Relaxed structures from a DFT study of these cases:
- a 2-atom Sn cluster on Si(100)-(2×1), with one H on each dimer atom
- a single Sn adatom on Si(100)-(2×1), with one H on each dimer atom
- a 3-atom Sn cluster on Si(100)-(2×1), with one H on each dimer atom
- a 4-atom Sn cluster on Si(100)-(2×1), with one H on each dimer atom
- a 5-atom Sn cluster on Si(100)-(2×1), with one H on each dimer atom
- a 6-atom Sn cluster on Si(100)-(2×1), with one H on each dimer atom

They can include metastable forms and reference structures, such as a clean host or a free molecule. Learned potentials proposed many of the starting structures, and made any amorphous part.

A slab (H24Si56Sn4), relaxed in r2SCAN+rVV10 with the first 32 atoms held:
84
Lattice="10.8715 0 0 0 10.8715 0 0 0 28.8" pbc="T T F"
H 0.804 0.807 2.006
H 6.238 0.805 2
H 1.911 1.913 2.006
H 7.349 1.916 2
H 3.522 3.525 2.006
H 8.956 3.523 2
H 4.629 4.631 2.006
H 10.066 4.633 2
H 0.802 6.241 2
H 6.24 6.243 2.006
H 7.347 7.349 2.006
H 1.913 7.351 2
H 3.52 8.959 2
H 8.958 8.961 2.006
H 4.631 10.069 2
H 10.064 10.067 2.006
Si -0.001 0.001 2.928
Si 5.434 0.001 2.928
Si 2.716 2.719 2.928
Si 8.152 2.719 2.928
Si -0.001 5.437 2.928
Si 5.434 5.437 2.928
Si 2.716 8.155 2.928
Si 8.152 8.155 2.928
Si 4.076 1.36 4.287
Si 9.511 1.36 4.287
Si 1.358 4.078 4.287
Si 6.793 4.078 4.287
Si 4.076 6.796 4.287
Si 9.511 6.796 4.287
Si 1.358 9.514 4.287
Si 6.793 9.514 4.287
Si 8.129 0.023 5.647
Si 5.457 2.695 5.647
Si 10.848 2.742 5.645
Si 8.175 5.415 5.646
Si 2.694 5.459 5.647
Si 0.02 8.132 5.647
Si 5.412 8.179 5.646
Si 2.74 10.851 5.646
Si 1.359 1.361 6.918
Si 4.074 4.075 6.921
Si 6.794 6.798 6.919
Si 9.508 9.513 6.921
Si 6.791 1.358 7.087
Si 9.511 4.078 7.082
Si 1.357 6.795 7.085
Si 4.078 9.516 7.084
Si 0 0 8.233
Si 2.715 2.717 8.243
Si 5.434 5.438 8.232
Si 8.15 8.155 8.243
Si 5.433 0.001 8.495
Si 8.152 2.719 8.484
Si 10.869 5.435 8.488
Si 2.719 8.156 8.484
Si 9.593 1.293 9.722
Si 3.996 1.429 9.738
Si 1.428 4.003 9.731
Si 6.725 4.158 9.72
Si 4.15 6.723 9.721
Si 9.436 6.865 9.73
Si 6.859 9.434 9.739
Si 1.286 9.588 9.722
Si 4.917 3.244 10.923
Si 3.214 4.942 10.947
Si 10.377 8.651 10.946
Si 8.679 10.354 10.921
Si 2.2 0.504 10.957
Si 0.503 2.214 10.96
Si 7.648 5.94 10.956
Si 5.937 7.636 10.957
H 5.309 2.881 12.328
H 2.85 5.314 12.346
H 8.025 5.555 12.348
H 10.746 8.288 12.347
H 8.316 10.747 12.331
H 2.568 0.115 12.351
H 0.116 2.589 12.351
H 5.551 8.003 12.351
Sn 5.231 10.344 14.52
Sn 4.221 2.105 14.63
Sn 8.033 10.041 14.745
Sn 7.003 1.794 15.011

A slab (H24Si56Sn4), relaxed in r2SCAN+rVV10 with the first 32 atoms held:
84
Lattice="10.8715 0 0 0 10.8715 0 0 0 28.8" pbc="T T F"
H 0.804 0.807 2.006
H 6.238 0.805 2
H 1.911 1.913 2.006
H 7.349 1.916 2
H 3.522 3.525 2.006
H 8.956 3.523 2
H 4.629 4.631 2.006
H 10.066 4.633 2
H 0.802 6.241 2
H 6.24 6.243 2.006
H 7.347 7.349 2.006
H 1.913 7.351 2
H 3.52 8.959 2
H 8.958 8.961 2.006
H 4.631 10.069 2
H 10.064 10.067 2.006
Si -0.001 0.001 2.928
Si 5.434 0.001 2.928
Si 2.716 2.719 2.928
Si 8.152 2.719 2.928
Si -0.001 5.437 2.928
Si 5.434 5.437 2.928
Si 2.716 8.155 2.928
Si 8.152 8.155 2.928
Si 4.076 1.36 4.287
Si 9.511 1.36 4.287
Si 1.358 4.078 4.287
Si 6.793 4.078 4.287
Si 4.076 6.796 4.287
Si 9.511 6.796 4.287
Si 1.358 9.514 4.287
Si 6.793 9.514 4.287
Si 8.13 0.025 5.647
Si 5.458 2.697 5.647
Si 10.847 2.741 5.646
Si 8.175 5.413 5.646
Si 2.695 5.46 5.647
Si 0.021 8.133 5.647
Si 5.412 8.177 5.646
Si 2.739 10.85 5.646
Si 1.356 1.359 6.919
Si 4.078 4.079 6.921
Si 6.793 6.794 6.919
Si 9.513 9.517 6.921
Si 6.795 1.362 7.087
Si 9.509 4.076 7.084
Si 1.358 6.797 7.085
Si 4.075 9.514 7.082
Si 0 0.003 8.243
Si 2.715 2.72 8.234
Si 5.436 5.437 8.242
Si 8.153 8.154 8.232
Si 5.435 0.001 8.485
Si 8.154 2.719 8.495
Si 10.868 5.436 8.484
Si 2.718 8.157 8.488
Si 9.589 1.289 9.737
Si 3.993 1.427 9.723
Si 1.429 4.004 9.723
Si 6.728 4.158 9.737
Si 4.151 6.726 9.729
Si 9.437 6.87 9.722
Si 6.864 9.434 9.722
Si 1.287 9.589 9.732
Si 4.909 3.238 10.918
Si 3.21 4.941 10.947
Si 10.371 8.652 10.948
Si 8.667 10.349 10.929
Si 2.21 0.506 10.96
Si 0.512 2.216 10.956
Si 7.649 5.955 10.955
Si 5.939 7.652 10.957
H 0.141 2.605 12.35
H 5.276 2.844 12.329
H 2.842 5.303 12.347
H 5.562 8.036 12.349
H 10.738 8.277 12.346
H 8.279 10.711 12.331
H 2.597 0.132 12.353
H 8.036 5.585 12.35
Sn 8.287 3.379 14.588
Sn 9.466 0.823 14.671
Sn 5.461 3.49 14.729
Sn 6.661 0.93 14.96

A slab (H24Si56Sn4), relaxed in r2SCAN+rVV10 with the first 32 atoms held:
84
Lattice="10.8715 0 0 0 10.8715 0 0 0 28.8" pbc="T T F"
H 0.804 0.807 2.006
H 6.238 0.805 2
H 1.911 1.913 2.006
H 7.349 1.916 2
H 3.522 3.525 2.006
H 8.956 3.523 2
H 4.629 4.631 2.006
H 10.066 4.633 2
H 0.802 6.241 2
H 6.24 6.243 2.006
H 7.347 7.349 2.006
H 1.913 7.351 2
H 3.52 8.959 2
H 8.958 8.961 2.006
H 4.631 10.069 2
H 10.064 10.067 2.006
Si -0.001 0.001 2.928
Si 5.434 0.001 2.928
Si 2.716 2.719 2.928
Si 8.152 2.719 2.928
Si -0.001 5.437 2.928
Si 5.434 5.437 2.928
Si 2.716 8.155 2.928
Si 8.152 8.155 2.928
Si 4.076 1.36 4.287
Si 9.511 1.36 4.287
Si 1.358 4.078 4.287
Si 6.793 4.078 4.287
Si 4.076 6.796 4.287
Si 9.511 6.796 4.287
Si 1.358 9.514 4.287
Si 6.793 9.514 4.287
Si 8.132 0.021 5.647
Si 5.454 2.699 5.647
Si 10.851 2.747 5.646
Si 8.18 5.417 5.646
Si 0.019 8.13 5.65
Si 5.413 8.174 5.645
Si 2.736 10.852 5.645
Si 2.692 5.457 5.65
Si 1.36 1.369 6.921
Si 4.072 4.076 6.928
Si 6.801 6.798 6.921
Si 9.509 9.51 6.928
Si 6.796 1.363 7.079
Si 9.528 4.095 7.086
Si 1.347 6.785 7.09
Si 4.062 9.5 7.075
Si 0.002 0.006 8.232
Si 5.439 5.441 8.233
Si 2.709 2.724 8.258
Si 8.157 8.148 8.258
Si 8.168 2.735 8.466
Si 0.004 5.442 8.534
Si 2.701 8.139 8.489
Si 5.424 10.863 8.457
Si 9.589 1.307 9.707
Si 4.006 1.407 9.711
Si 6.74 4.156 9.708
Si 4.14 6.718 9.733
Si 6.84 9.444 9.711
Si 1.28 9.58 9.731
Si 1.429 3.998 9.79
Si 9.431 6.867 9.79
Si 2.229 0.477 10.949
Si 4.993 3.163 10.92
Si 3.304 4.868 10.924
Si 5.911 7.667 10.949
Si 10.301 8.744 10.921
Si 8.596 10.433 10.919
Si 0.519 2.167 10.966
Si 7.601 5.957 10.965
H 2.604 0.097 12.345
H 5.36 2.808 12.323
H 5.531 8.043 12.346
H 8.242 10.799 12.323
H 0.144 2.461 12.38
H 3.064 5.175 12.386
H 7.898 5.583 12.38
H 10.61 8.506 12.384
Sn 1.836 7.288 12.582
Sn 10.726 5.284 13.165
Sn 1.255 6.72 15.344
Sn 10.203 4.77 15.862

A slab (H24Si56Sn4), relaxed in r2SCAN+rVV10 with the first 32 atoms held:
84
Lattice="10.8715 0 0 0 10.8715 0 0 0 28.8" pbc="T T F"
H 0.804 0.807 2.006
H 6.238 0.805 2
H 1.911 1.913 2.006
H 7.349 1.916 2
H 3.522 3.525 2.006
H 8.956 3.523 2
H 4.629 4.631 2.006
H 10.066 4.633 2
H 0.802 6.241 2
H 6.24 6.243 2.006
H 7.347 7.349 2.006
H 1.913 7.351 2
H 3.52 8.959 2
H 8.958 8.961 2.006
H 4.631 10.069 2
H 10.064 10.067 2.006
Si -0.001 0.001 2.928
Si 5.434 0.001 2.928
Si 2.716 2.719 2.928
Si 8.152 2.719 2.928
Si -0.001 5.437 2.928
Si 5.434 5.437 2.928
Si 2.716 8.155 2.928
Si 8.152 8.155 2.928
Si 4.076 1.36 4.287
Si 9.511 1.36 4.287
Si 1.358 4.078 4.287
Si 6.793 4.078 4.287
Si 4.076 6.796 4.287
Si 9.511 6.796 4.287
Si 1.358 9.514 4.287
Si 6.793 9.514 4.287
Si 8.13 0.022 5.646
Si 5.455 2.697 5.646
Si 10.85 2.741 5.646
Si 8.175 5.416 5.646
Si 2.696 5.46 5.646
Si 0.021 8.134 5.646
Si 5.412 8.175 5.646
Si 2.737 10.85 5.646
Si 1.355 1.357 6.922
Si 4.078 4.081 6.923
Si 6.791 6.793 6.922
Si 9.514 9.516 6.923
Si 6.788 1.355 7.081
Si 9.517 4.084 7.08
Si 1.366 6.804 7.082
Si 4.067 9.505 7.081
Si 2.716 2.719 8.236
Si 5.43 5.442 8.248
Si 8.152 8.155 8.236
Si 0.004 10.868 8.248
Si 8.153 2.72 8.469
Si 0.009 5.448 8.481
Si 2.716 8.154 8.506
Si 5.423 10.862 8.479
Si 9.579 1.294 9.713
Si 4 1.426 9.722
Si 1.434 4.011 9.724
Si 6.728 4.145 9.713
Si 9.444 6.872 9.723
Si 6.859 9.438 9.722
Si 4.145 6.727 9.768
Si 1.288 9.582 9.768
Si 2.188 0.544 10.949
Si 0.481 2.238 10.94
Si 4.956 3.197 10.938
Si 3.25 4.89 10.946
Si 7.671 5.919 10.94
Si 5.977 7.626 10.949
Si 10.323 8.687 10.946
Si 8.63 10.394 10.937
H 0.107 2.613 12.335
H 5.329 2.823 12.334
H 8.047 5.545 12.336
H 8.256 10.766 12.334
H 2.551 0.21 12.363
H 2.892 5.219 12.363
H 5.644 7.988 12.363
H 10.651 8.329 12.363
Sn 2.687 8.125 12.587
Sn 1.591 7.045 14.986
Sn 3.706 9.152 15.04
Sn 2.607 8.082 17.386

A slab (H24Si56Sn4), relaxed in r2SCAN+rVV10 with the first 32 atoms held:
84
Lattice="10.8715 0 0 0 10.8715 0 0 0 28.8" pbc="T T F"
H 0.804 0.807 2.006
H 6.238 0.805 2
H 1.911 1.913 2.006
H 7.349 1.916 2
H 3.522 3.525 2.006
H 8.956 3.523 2
H 4.629 4.631 2.006
H 10.066 4.633 2
H 0.802 6.241 2
H 6.24 6.243 2.006
H 7.347 7.349 2.006
H 1.913 7.351 2
H 3.52 8.959 2
H 8.958 8.961 2.006
H 4.631 10.069 2
H 10.064 10.067 2.006
Si -0.001 0.001 2.928
Si 5.434 0.001 2.928
Si 2.716 2.719 2.928
Si 8.152 2.719 2.928
Si -0.001 5.437 2.928
Si 5.434 5.437 2.928
Si 2.716 8.155 2.928
Si 8.152 8.155 2.928
Si 4.076 1.36 4.287
Si 9.511 1.36 4.287
Si 1.358 4.078 4.287
Si 6.793 4.078 4.287
Si 4.076 6.796 4.287
Si 9.511 6.796 4.287
Si 1.358 9.514 4.287
Si 6.793 9.514 4.287
Si 8.13 0.021 5.646
Si 5.457 2.696 5.647
Si 10.848 2.744 5.647
Si 8.176 5.415 5.648
Si 2.692 5.459 5.646
Si 0.021 8.13 5.646
Si 5.415 8.177 5.649
Si 2.74 10.851 5.648
Si 1.359 1.364 6.92
Si 4.071 4.075 6.918
Si 6.799 6.798 6.924
Si 9.511 9.51 6.921
Si 6.793 1.357 7.082
Si 9.514 4.081 7.087
Si 1.355 6.793 7.085
Si 4.078 9.514 7.086
Si 10.87 0.002 8.23
Si 2.715 2.722 8.246
Si 5.43 5.438 8.23
Si 8.157 8.155 8.252
Si 5.438 0.001 8.492
Si 8.157 2.714 8.482
Si 0.002 5.435 8.5
Si 2.715 8.152 8.482
Si 9.585 1.28 9.724
Si 4.004 1.434 9.732
Si 1.435 4.005 9.747
Si 6.709 4.137 9.71
Si 4.144 6.719 9.721
Si 9.454 6.878 9.749
Si 6.871 9.445 9.74
Si 1.285 9.59 9.715
Si 2.215 0.498 10.947
Si 0.508 2.196 10.944
Si 7.618 5.954 10.902
Si 5.922 7.657 10.95
Si 4.93 3.224 10.957
Si 3.231 4.933 10.962
Si 10.378 8.679 10.962
Si 8.662 10.371 10.965
H 2.585 0.115 12.342
H 0.122 2.552 12.344
H 5.325 2.849 12.347
H 7.967 5.501 12.311
H 10.793 8.322 12.349
H 2.871 5.321 12.356
H 5.549 8.007 12.351
H 8.29 10.761 12.357
Sn 0.054 5.192 14.248
Sn 8.543 6.769 14.178
Sn 8.39 4.22 15.437
Sn 10.75 2.713 15.553

A slab (H24Si56Sn4), relaxed in r2SCAN+rVV10 with the first 32 atoms held:
84
Lattice="10.8715 0 0 0 10.8715 0 0 0 28.8" pbc="T T F"
H 0.804 0.807 2.006
H 6.238 0.805 2
H 1.911 1.913 2.006
H 7.349 1.916 2
H 3.522 3.525 2.006
H 8.956 3.523 2
H 4.629 4.631 2.006
H 10.066 4.633 2
H 0.802 6.241 2
H 6.24 6.243 2.006
H 7.347 7.349 2.006
H 1.913 7.351 2
H 3.52 8.959 2
H 8.958 8.961 2.006
H 4.631 10.069 2
H 10.064 10.067 2.006
Si -0.001 0.001 2.928
Si 5.434 0.001 2.928
Si 2.716 2.719 2.928
Si 8.152 2.719 2.928
Si -0.001 5.437 2.928
Si 5.434 5.437 2.928
Si 2.716 8.155 2.928
Si 8.152 8.155 2.928
Si 4.076 1.36 4.287
Si 9.511 1.36 4.287
Si 1.358 4.078 4.287
Si 6.793 4.078 4.287
Si 4.076 6.796 4.287
Si 9.511 6.796 4.287
Si 1.358 9.514 4.287
Si 6.793 9.514 4.287
Si 8.129 0.024 5.644
Si 5.458 2.695 5.643
Si 10.847 2.743 5.643
Si 8.176 5.415 5.643
Si 2.693 5.459 5.644
Si 0.022 8.131 5.644
Si 5.411 8.179 5.643
Si 2.74 10.85 5.643
Si 1.358 1.361 6.918
Si 4.075 4.075 6.917
Si 6.794 6.798 6.917
Si 9.511 9.514 6.919
Si 6.794 1.36 7.084
Si 9.512 4.08 7.083
Si 1.356 6.795 7.084
Si 4.074 9.514 7.084
Si 0 0.001 8.234
Si 2.716 2.718 8.236
Si 5.435 5.437 8.227
Si 8.153 8.156 8.236
Si 5.433 0.002 8.484
Si 8.152 2.721 8.481
Si 10.87 5.437 8.487
Si 2.716 8.154 8.482
Si 9.592 1.291 9.723
Si 4.004 1.439 9.729
Si 1.434 4.001 9.729
Si 6.719 4.159 9.718
Si 4.15 6.715 9.717
Si 9.434 6.872 9.729
Si 6.86 9.434 9.726
Si 1.281 9.586 9.726
Si 2.206 0.512 10.933
Si 4.929 3.237 10.935
Si 3.223 4.933 10.946
Si 7.646 5.941 10.947
Si 5.939 7.636 10.935
Si 8.666 10.36 10.917
Si 0.505 2.214 10.953
Si 10.367 8.658 10.951
H 2.582 0.126 12.342
H 5.315 2.867 12.335
H 2.851 5.312 12.341
H 8.017 5.564 12.343
H 5.551 8.006 12.335
H 8.29 10.752 12.33
H 0.129 2.582 12.35
H 10.733 8.296 12.352
Sn 5.647 1.48 14.719
Sn 5.551 9.387 14.742
Sn 8.014 10.79 14.76
Sn 3.203 0.08 14.883

A slab (H24Si56Sn4), relaxed in r2SCAN+rVV10 with the first 32 atoms held:
84
Lattice="10.8715 0 0 0 10.8715 0 0 0 28.8" pbc="T T F"
H 0.804 0.807 2.006
H 6.238 0.805 2
H 1.911 1.913 2.006
H 7.349 1.916 2
H 3.522 3.525 2.006
H 8.956 3.523 2
H 4.629 4.631 2.006
H 10.066 4.633 2
H 0.802 6.241 2
H 6.24 6.243 2.006
H 7.347 7.349 2.006
H 1.913 7.351 2
H 3.52 8.959 2
H 8.958 8.961 2.006
H 4.631 10.069 2
H 10.064 10.067 2.006
Si -0.001 0.001 2.928
Si 5.434 0.001 2.928
Si 2.716 2.719 2.928
Si 8.152 2.719 2.928
Si -0.001 5.437 2.928
Si 5.434 5.437 2.928
Si 2.716 8.155 2.928
Si 8.152 8.155 2.928
Si 4.076 1.36 4.287
Si 9.511 1.36 4.287
Si 1.358 4.078 4.287
Si 6.793 4.078 4.287
Si 4.076 6.796 4.287
Si 9.511 6.796 4.287
Si 1.358 9.514 4.287
Si 6.793 9.514 4.287
Si 8.128 0.024 5.644
Si 5.457 2.695 5.644
Si 10.848 2.742 5.643
Si 8.175 5.414 5.643
Si 2.694 5.459 5.644
Si 0.021 8.132 5.644
Si 5.412 8.179 5.643
Si 2.741 10.85 5.643
Si 1.36 1.361 6.917
Si 4.074 4.075 6.919
Si 6.794 6.798 6.917
Si 9.508 9.512 6.919
Si 6.791 1.358 7.086
Si 9.511 4.078 7.082
Si 1.357 6.796 7.084
Si 4.078 9.516 7.084
Si 0 0 8.228
Si 2.716 2.718 8.239
Si 5.433 5.439 8.229
Si 8.151 8.154 8.239
Si 5.434 0 8.493
Si 8.152 2.719 8.481
Si 10.868 5.435 8.484
Si 2.719 8.157 8.48
Si 9.594 1.29 9.718
Si 3.993 1.429 9.736
Si 1.428 4.002 9.728
Si 6.724 4.161 9.718
Si 4.152 6.723 9.72
Si 9.435 6.867 9.728
Si 6.863 9.432 9.737
Si 1.284 9.591 9.719
Si 4.914 3.248 10.914
Si 3.212 4.945 10.942
Si 10.377 8.651 10.942
Si 8.68 10.353 10.916
Si 2.198 0.506 10.952
Si 0.502 2.215 10.953
Si 7.648 5.941 10.953
Si 5.939 7.637 10.953
H 2.563 0.119 12.347
H 0.115 2.59 12.345
H 5.308 2.885 12.324
H 2.85 5.315 12.342
H 8.023 5.554 12.345
H 5.552 8.003 12.348
H 10.748 8.288 12.341
H 8.32 10.746 12.325
Sn 5.079 10.556 14.471
Sn 4.444 2.431 14.666
Sn 7.805 9.86 14.694
Sn 7.155 1.716 15.043

A slab (H24Si56Sn4), relaxed in r2SCAN+rVV10 with the first 32 atoms held:
84
Lattice="10.8715 0 0 0 10.8715 0 0 0 28.8" pbc="T T F"
H 0.804 0.807 2.006
H 6.238 0.805 2
H 1.911 1.913 2.006
H 7.349 1.916 2
H 3.522 3.525 2.006
H 8.956 3.523 2
H 4.629 4.631 2.006
H 10.066 4.633 2
H 0.802 6.241 2
H 6.24 6.243 2.006
H 7.347 7.349 2.006
H 1.913 7.351 2
H 3.52 8.959 2
H 8.958 8.961 2.006
H 4.631 10.069 2
H 10.064 10.067 2.006
Si -0.001 0.001 2.928
Si 5.434 0.001 2.928
Si 2.716 2.719 2.928
Si 8.152 2.719 2.928
Si -0.001 5.437 2.928
Si 5.434 5.437 2.928
Si 2.716 8.155 2.928
Si 8.152 8.155 2.928
Si 4.076 1.36 4.287
Si 9.511 1.36 4.287
Si 1.358 4.078 4.287
Si 6.793 4.078 4.287
Si 4.076 6.796 4.287
Si 9.511 6.796 4.287
Si 1.358 9.514 4.287
Si 6.793 9.514 4.287
Si 8.13 0.022 5.644
Si 5.456 2.697 5.644
Si 10.849 2.746 5.642
Si 8.179 5.416 5.642
Si 2.693 5.459 5.647
Si 0.021 8.131 5.647
Si 5.412 8.175 5.643
Si 2.736 10.85 5.643
Si 1.358 1.366 6.917
Si 4.075 4.078 6.923
Si 6.799 6.797 6.917
Si 9.511 9.513 6.923
Si 6.794 1.361 7.079
Si 9.525 4.092 7.084
Si 1.353 6.791 7.089
Si 4.06 9.498 7.077
Si 0.002 0.007 8.23
Si 2.714 2.721 8.243
Si 5.439 5.44 8.231
Si 8.154 8.152 8.243
Si 8.165 2.731 8.465
Si 0.005 5.444 8.515
Si 2.703 8.142 8.497
Si 5.421 10.86 8.456
Si 9.589 1.303 9.708
Si 3.998 1.407 9.707
Si 6.736 4.156 9.708
Si 4.149 6.71 9.734
Si 6.841 9.436 9.707
Si 1.272 9.588 9.734
Si 1.435 3.994 9.76
Si 9.427 6.874 9.76
Si 2.216 0.492 10.95
Si 4.986 3.16 10.915
Si 3.299 4.861 10.913
Si 5.926 7.654 10.95
Si 10.295 8.737 10.912
Si 8.593 10.425 10.915
Si 0.512 2.189 10.958
Si 7.623 5.95 10.957
H 2.598 0.111 12.342
H 5.352 2.8 12.316
H 5.545 8.037 12.342
H 8.233 10.791 12.316
H 0.131 2.54 12.359
H 3.036 5.142 12.38
H 7.974 5.57 12.359
H 10.576 8.474 12.38
Sn 1.694 7.134 12.5
Sn 10.725 5.295 13.685
Sn 1.571 7.027 15.383
Sn 10.613 5.199 16.458

A slab (H24Si56Sn4), relaxed in r2SCAN+rVV10 with the first 32 atoms held:
84
Lattice="10.8715 0 0 0 10.8715 0 0 0 28.8" pbc="T T F"
H 0.804 0.807 2.006
H 6.238 0.805 2
H 1.911 1.913 2.006
H 7.349 1.916 2
H 3.522 3.525 2.006
H 8.956 3.523 2
H 4.629 4.631 2.006
H 10.066 4.633 2
H 0.802 6.241 2
H 6.24 6.243 2.006
H 7.347 7.349 2.006
H 1.913 7.351 2
H 3.52 8.959 2
H 8.958 8.961 2.006
H 4.631 10.069 2
H 10.064 10.067 2.006
Si -0.001 0.001 2.928
Si 5.434 0.001 2.928
Si 2.716 2.719 2.928
Si 8.152 2.719 2.928
Si -0.001 5.437 2.928
Si 5.434 5.437 2.928
Si 2.716 8.155 2.928
Si 8.152 8.155 2.928
Si 4.076 1.36 4.287
Si 9.511 1.36 4.287
Si 1.358 4.078 4.287
Si 6.793 4.078 4.287
Si 4.076 6.796 4.287
Si 9.511 6.796 4.287
Si 1.358 9.514 4.287
Si 6.793 9.514 4.287
Si 8.129 0.03 5.642
Si 5.457 2.698 5.645
Si 10.848 2.74 5.645
Si 8.176 5.413 5.644
Si 2.696 5.457 5.645
Si 0.022 8.13 5.642
Si 5.409 8.177 5.641
Si 2.739 10.85 5.645
Si 1.361 1.362 6.924
Si 4.078 4.077 6.926
Si 6.788 6.793 6.914
Si 9.513 9.518 6.91
Si 6.799 1.369 7.085
Si 9.514 4.078 7.085
Si 1.352 6.787 7.081
Si 4.075 9.511 7.083
Si 2.712 2.726 8.243
Si 5.445 5.431 8.244
Si 8.139 8.169 8.212
Si 0.002 10.867 8.236
Si 5.437 0.007 8.474
Si 8.159 2.727 8.495
Si 10.866 5.433 8.493
Si 2.719 8.137 8.476
Si 9.592 1.281 9.728
Si 4.009 1.438 9.716
Si 6.735 4.167 9.749
Si 4.153 6.71 9.725
Si 9.397 6.868 9.705
Si 6.863 9.443 9.711
Si 1.292 9.571 9.717
Si 1.427 4.001 9.758
Si 2.24 0.474 10.933
Si 0.535 2.167 10.942
Si 5.941 7.654 10.928
Si 10.343 8.661 10.912
Si 8.648 10.368 10.938
Si 4.938 3.219 10.95
Si 3.233 4.924 10.961
Si 7.657 5.937 11.025
H 2.615 0.098 12.329
H 5.303 2.821 12.343
H 5.532 8.065 12.304
H 10.684 8.27 12.333
H 8.287 10.728 12.342
H 0.18 2.477 12.366
Sn 10.078 5.135 12.416
H 2.868 5.306 12.359
Sn 7.311 5.507 13.752
H 7.587 7.489 13.815
Sn 9.306 7.822 14.588
Sn 9.968 5.132 15.2

A slab (H24Si56Sn4), relaxed in PBEsol with the first 32 atoms held:
84
Lattice="10.8715 0 0 0 10.8715 0 0 0 28.8" pbc="T T F"
H 0.804 0.807 2.006
H 6.238 0.805 2
H 1.911 1.913 2.006
H 7.349 1.916 2
H 3.522 3.525 2.006
H 8.956 3.523 2
H 4.629 4.631 2.006
H 10.066 4.633 2
H 0.802 6.241 2
H 6.24 6.243 2.006
H 7.347 7.349 2.006
H 1.913 7.351 2
H 3.52 8.959 2
H 8.958 8.961 2.006
H 4.631 10.069 2
H 10.064 10.067 2.006
Si -0.001 0.001 2.928
Si 5.434 0.001 2.928
Si 2.716 2.719 2.928
Si 8.152 2.719 2.928
Si -0.001 5.437 2.928
Si 5.434 5.437 2.928
Si 2.716 8.155 2.928
Si 8.152 8.155 2.928
Si 4.076 1.36 4.287
Si 9.511 1.36 4.287
Si 1.358 4.078 4.287
Si 6.793 4.078 4.287
Si 4.076 6.796 4.287
Si 9.511 6.796 4.287
Si 1.358 9.514 4.287
Si 6.793 9.514 4.287
Si 8.128 0.025 5.64
Si 5.458 2.695 5.64
Si 10.846 2.744 5.64
Si 8.177 5.413 5.64
Si 2.693 5.461 5.641
Si 0.023 8.13 5.64
Si 5.411 8.18 5.64
Si 2.741 10.849 5.64
Si 1.359 1.361 6.91
Si 4.076 4.077 6.911
Si 6.793 6.797 6.911
Si 9.511 9.513 6.911
Si 6.794 1.36 7.078
Si 9.512 4.08 7.078
Si 1.357 6.795 7.078
Si 4.075 9.514 7.077
Si 0 0.001 8.224
Si 2.716 2.718 8.226
Si 5.435 5.437 8.224
Si 8.153 8.155 8.226
Si 5.433 0.002 8.473
Si 8.15 2.723 8.472
Si -0.001 5.437 8.475
Si 2.719 8.153 8.473
Si 9.59 1.293 9.706
Si 4.005 1.438 9.713
Si 1.435 4.004 9.712
Si 6.718 4.156 9.711
Si 4.151 6.718 9.71
Si 9.434 6.869 9.712
Si 6.86 9.435 9.71
Si 1.283 9.585 9.71
Si 2.199 0.519 10.907
Si 0.507 2.215 10.927
Si 4.925 3.235 10.921
Si 3.227 4.927 10.927
Si 7.643 5.946 10.927
Si 5.945 7.637 10.92
Si 10.365 8.658 10.925
Si 8.674 10.353 10.891
H 2.568 0.146 12.343
H 0.135 2.578 12.338
H 5.295 2.849 12.343
H 2.853 5.302 12.334
H 8.016 5.572 12.335
H 5.576 8.022 12.343
H 10.727 8.301 12.341
H 8.303 10.734 12.331
Sn 5.573 1.46 14.614
Sn 5.479 9.367 14.638
Sn 7.939 10.771 14.674
Sn 3.128 0.058 14.765

A slab (H24Si56Sn4), relaxed in rev-vdW-DF2 with the first 32 atoms held:
84
Lattice="10.8715 0 0 0 10.8715 0 0 0 28.8" pbc="T T F"
H 0.804 0.807 2.006
H 6.238 0.805 2
H 1.911 1.913 2.006
H 7.349 1.916 2
H 3.522 3.525 2.006
H 8.956 3.523 2
H 4.629 4.631 2.006
H 10.066 4.633 2
H 0.802 6.241 2
H 6.24 6.243 2.006
H 7.347 7.349 2.006
H 1.913 7.351 2
H 3.52 8.959 2
H 8.958 8.961 2.006
H 4.631 10.069 2
H 10.064 10.067 2.006
Si -0.001 0.001 2.928
Si 5.434 0.001 2.928
Si 2.716 2.719 2.928
Si 8.152 2.719 2.928
Si -0.001 5.437 2.928
Si 5.434 5.437 2.928
Si 2.716 8.155 2.928
Si 8.152 8.155 2.928
Si 4.076 1.36 4.287
Si 9.511 1.36 4.287
Si 1.358 4.078 4.287
Si 6.793 4.078 4.287
Si 4.076 6.796 4.287
Si 9.511 6.796 4.287
Si 1.358 9.514 4.287
Si 6.793 9.514 4.287
Si 8.13 0.023 5.654
Si 5.457 2.696 5.654
Si 10.848 2.742 5.654
Si 8.175 5.415 5.653
Si 2.694 5.459 5.654
Si 0.021 8.132 5.654
Si 5.412 8.178 5.653
Si 2.739 10.851 5.653
Si 1.358 1.361 6.939
Si 4.075 4.076 6.938
Si 6.794 6.798 6.938
Si 9.511 9.513 6.939
Si 6.794 1.359 7.1
Si 9.512 4.079 7.1
Si 1.356 6.795 7.101
Si 4.075 9.514 7.1
Si 0 0.001 8.263
Si 2.716 2.718 8.266
Si 5.435 5.437 8.258
Si 8.153 8.155 8.266
Si 5.433 0.002 8.509
Si 8.151 2.721 8.506
Si 10.87 5.436 8.511
Si 2.717 8.154 8.507
Si 9.589 1.293 9.758
Si 4.006 1.437 9.764
Si 1.432 4.003 9.765
Si 6.72 4.156 9.757
Si 4.148 6.718 9.756
Si 9.436 6.869 9.765
Si 6.858 9.435 9.762
Si 1.283 9.584 9.761
Si 2.208 0.51 10.978
Si 0.501 2.217 10.998
Si 4.931 3.233 10.983
Si 3.22 4.936 10.993
Si 7.649 5.938 10.995
Si 5.937 7.639 10.985
Si 10.37 8.654 10.995
Si 8.665 10.361 10.963
H 2.589 0.119 12.394
H 0.12 2.59 12.403
H 5.319 2.856 12.392
H 2.84 5.321 12.396
H 8.027 5.553 12.398
H 5.548 8.017 12.393
H 10.742 8.288 12.405
H 8.28 10.758 12.382
Sn 5.632 1.505 14.808
Sn 5.539 9.378 14.828
Sn 8.028 10.802 14.843
Sn 3.159 0.084 14.957
